Calculated properties

Formula & Symmetry & System & measured & Theory & Remark & Result \\
\hline
C6 Si5 Sn1 & P3m1, #156 & - & - & SevenNet-l3i5+D3(BJ) (machine-learned potential) & - & heat of formation 0.0 eV per atom \\
F6 Rb2 Si1(110) surface & Fm$\bar{3}$m, #225 & 12.2 Å thick film & - & PBE & - & electron affinity 1.5 eV \\
Al2 Nb1 Ni1(100) surface & I$\bar{4}$m2, #119 & 3.8 Å thick film & - & PBE & - & surface formation energy 1.7 J m⁻² \\
Al1 Sc1 & R$\bar{3}$m, #166 & $\mathrm{Cd_{Al}}$, +4.5% (111) epitaxial strain, dopant fraction 1/16 & - & PBEsol & - & lattice parameter a 4.943 Å; c-axis length 5.776 Å; average nearest-neighbor distance at the 8-coordinate dopant site 3.008 Å; change in cell volume per atom 0.244 % \\
Mg1 O3 Zn2 & Cm, #8 & $\mathrm{V_{Mg}}^{×}$ (site 1 of 2), cell size N$_{atoms}$ = 36 & - & r2SCAN & - & net μ$_{spin}$ per cell 2 μ_B; maximum atom-resolved spin moment 0.295 μ_B \\
silver subfluoride (Ag2F) & P-3m1 & (11-20) surface, 5.9 Å film & - & PET-MAD-S 1.6 (machine-learned potential) & - & surface formation energy 0.8 J m⁻² \\
N2 Na1 Y1 Zn1 & I4mm, #107 & $\mathrm{Au_{Zn}}$, 1 out of 5 & - & PBE & - & lattice parameter a 3.506 Å; c-axis length 12.61 Å; average nearest-neighbor distance at the 2-coordinate dopant site 2.036 Å; change in cell volume per atom 0.110 % \\
B1 Na1 Pt3 & P6/mmm, #191 & $\mathrm{B_{i}}^{×}$, cell size N$_{atoms}$ = 30 & - & LAK & - & average DOS within approximately ±0.4 eV of the Fermi level 0.239 states/eV per atom \\
IrCoNiSi6 & I4mm & - & - & SevenNet-l3i5 (machine-learned potential) & - & V/N 14 A^3/atom \\
PdCu5 & C2/m & (100) surface, 6.3 Å film & - & PBE & - & average DOS within approximately ±0.2 eV of the Fermi level 0.412 states/eV per atom \\
tetragonal WSi$_2$ & I4/mmm, #139 & - & a = 3.21, c = 7.88 Å (tetragonal), density = 9.87 g/cm³ (tetragonal, theoretical density) & PBE & - & lattice parameter a 3.231 Å; c-axis length 7.878 Å; density ρ 9.692 g cm⁻³; mean nearest-neighbour (NN) spacing 2.616 Å; minimum interatomic distance 2.609 Å \\
Cu2 Si2 Th1 & I4/mmm, #139 & $\mathrm{Sr_{Th}}$, 1 out of 5 & - & r2SCAN & - & lattice parameter a 4.117 Å; c-axis length 9.813 Å; average nearest-neighbor distance at the 16-coordinate dopant site 3.183 Å; change in cell volume per atom 0.648 % \\
In1 N4 Sc3 & C2/m, #12 & $\mathrm{Zr_{Sc}}$ (site 1 of 3), doped with 8.33% zirconium & - & mBJ & - & theoretical largest energy gap near the Fermi level 1.507 eV; theoretical ε(lowest unoccupied) − ε(highest occupied) 0.000 eV \\
hR6-CaSi$_2$ & - & - & - & r2SCAN & - & average DOS within approximately ±0.4 eV of the Fermi level 0.140 states/eV per atom \\
S4 Sn1 Ti1 & P2/m, #10 & two-dimensional (2D) nanosheet, 1L & - & rev-vdW-DF2 & - & cleaving energy 0.4 J m⁻² \\
HfTiGe2Si2 & F222 & Zr substituting for Ti, 1 in 6 & - & PBEsol & - & energy of substitution -0.3 eV \\
scheelite SrWO4 & I41/a & neutral O vacancy, 24-atom cell, from the pure elements & - & PBEsol & - & formation enthalpy 5.5 eV \\
Al1 B3 N2 P2(010) surface & Cm, #8 & 6.1 Å thick film & - & PBE+D3 & doubtful: it includes the strain energy of another functional's geometry & surface formation energy 0.9 J m⁻² \\
C2 Nb1 W1(110) surface & P4/mmm, #123 & 6.6 Å thick film & - & optB86b-vdW & doubtful: it includes the strain energy of another functional's geometry & surface formation energy 1.7 J m⁻² \\
Cd1 Pt1 Y1(110) surface & I4mm, #107 & 5.2 Å thick film & - & PBEsol & - & mean nearest-neighbour (NN) spacing 2.770 Å; separation of the film's two opposite outermost atomic planes 2.781 Å; minimum interatomic distance 2.742 Å \\
B19 TiAu & Pmma & (110) surface, 4.9 Å film & - & SevenNet-l3i5 (machine-learned potential) & - & surface formation energy 0.9 J m⁻² \\
CuPt-ordered InAlP$_2$(11$\bar{2}$0) surface & R3m, #160 & 10.1 Å thick film & - & WC & - & valence band maximum below the vacuum level 5.6 eV \\
body-centered cubic Mo & - & $\mathrm{Ni_{Mo}}$, 1 out of 32 & - & LDA & - & average DOS within approximately ±0.4 eV of the Fermi level 0.734 states/eV per atom \\
Ga2 In5 N7 & R3m, #160 & - & - & PET-MAD-S 1.6+D3(BJ) (machine-learned potential) & - & second-order elastic constant C$_{44}$ 50.93 GPa \\